DFT results

Compound; System; Method; Remark; Result
the reaction TiH(N(CH3)2)2Cl* → Ti(N(CH3)2)2Cl* + H* on Al-terminated γ-TiAl(110); -; rev-vdW-DF2; this method puts whole depositions too far uphill; reaction energy (each species adsorbed separately) -0.09 eV
clean (110) facet of Mo; reaction AlMe2(OiPr) → AlMe2* + OiPr* (AlMe2(OiPr) = isopropoxodimethylaluminium), slab cell with a surface area of 1.12 nm²; r2SCAN+rVV10; "not checked against measurements; other bonds change too"; reaction energy (from the separated reactants to the adsorbed products) -2.85 eV
pristine C54-TiSi₂(001); "reaction hexyne → C6H9* + H* (by C-H scission; hexyne = 3-hexyne), slab cell with a surface area of 1.57 nm²"; optB88-vdW//r2SCAN+rVV10; "not checked against measurements; the slab has a lower form"; reaction energy (from the separated reactants to the adsorbed products) -2.45 eV
the reaction Rh(C2H4)2(acac)* + O* → Rh(CH3C(O)CHC(CH2)O)(C2H4)2* + OH* on Rh(111); acac: acetylacetonate; optB88-vdW//rev-vdW-DF2; this method puts whole depositions too far uphill; reaction energy (each species adsorbed separately) 0.03 eV
the reaction Co(tmeda)(CH3)Cl* → Co(tmeda)Cl* + CH3* on Al/Co-terminated CoAl(110); tmeda: tetramethylethylenediamine; RPBE//rev-vdW-DF2; this method puts whole depositions too far uphill; reaction energy (each species adsorbed separately) -1.09 eV
SiBr₂I₂_ads → SiBrI₂_ads + Br_ads on silicon-terminated tetragonal WSi₂(112); -; rev-vdW-DF2; "not checked against measurements; an adsorbate has partly split; a pose with a barely broken bond is lower"; reaction energy (each species adsorbed separately) -1.18 eV
β-Si3N4(0001) with 6.0 OH and 6.0 NH per nm²; reaction O-H* + SiMe3(NMe2) → O-SiMe3* + HNMe2 (SiMe3(NMe2) = (dimethylamino)trimethylsilane), 1.50 nm² cell; HSE06-D3(BJ)//r2SCAN+rVV10; "not checked against measurements; the slab has a lower form"; "reaction energy (from the separated reactants to the adsorbed products) -1.60 eV; reaction energy (from the separated reactants to the separated products) -1.11 eV; desorption energy of the gaseous product 0.49 eV"
otherwise H-covered (0001̄) surface of 4H-SiC; "reaction SiH2(g) → SiH2* (addition to dangling bonds; the Si atom bridges the two sites) at two neighbouring top atoms (bare C and bare C), lateral cell area of 0.98 nm²"; ωB97M-V//r2SCAN+rVV10; "not checked against measurements; a structure isn't fully relaxed"; reaction energy (from the separated reactants to the product) -5.39 eV
pristine monoclinic HfO₂(001); etch step HBr(g) → Br (on 2 Hf) + H (on 1 O) (HBr splitting its H-Br bond, starting over Hf and O), A = 1.06 nm² per surface cell; rev-vdW-DF2//r2SCAN+rVV10; "not checked against measurements; the surface is metastable, as it has a lower form"; reaction energy (from the separated reactants to the product) -1.39 eV
amorphous MoO3 with 4.1 OH per nm² (a model of molybdenum's native oxide); reaction Mo(cht)(CO)3 → Mo(cht)(CO)2* + CO (Mo(cht)(CO)3 = tricarbonyl(cycloheptatriene)molybdenum), 1.46 nm² cell; r2SCAN+rVV10; "not checked against measurements; one patch of a glass that a learned potential made"; reaction energy (from the separated reactants to the separated products) -0.20 eV
the reaction NH3* + O* → NH2* + OH* on Al/Ir-terminated IrAl(110); -; optB88-vdW//rev-vdW-DF2; not checked against measurements; reaction energy (each species adsorbed separately) 0.21 eV
clean (111) facet of Cu; "reaction Hhfac → hfac* + H* (by O-H scission; Hhfac = hexafluoroacetylacetone (enol)), slab cell with a surface area of 0.88 nm²"; rev-vdW-DF2//r2SCAN+rVV10; not checked against measurements; reaction energy (from the separated reactants to the adsorbed products) -0.52 eV